crystal, system, method, remark, mean Mo nearest-neighbour bond length [Å], minimum nearest-neighbour distance of Mo [Å], longest bond length around Mo [Å], distance of Mo from the ideal lattice position [Å], M_tot per dopant [μ_B], average nearest-neighbor distance of the replaced atom in the undoped crystal [Å]
β-Ga2O3 (C2/m) with Mo on 1.67% of the Ga sites (6.3×10²⁰ cm⁻³), "periodic array of neutral dopants, site beside 6 O, at the undoped r2SCAN lattice, site symmetry m", DFT-r2SCAN, not checked against measurements, 2.100, 2.069, 2.139, 0.03, 3, 1.998
"Mo-substituted β-Ga2O3 (C2/m, Mo on Ga sites, Mo/(Mo+Ga) = 8.33 at.%, 3.2×10²¹ cm⁻³)", "periodic array of neutral dopants, site beside 6 O, at the undoped r2SCAN lattice, site symmetry m", DFT-r2SCAN, not checked against measurements, 2.092, 2.058, 2.128, 0.03, 3, 1.998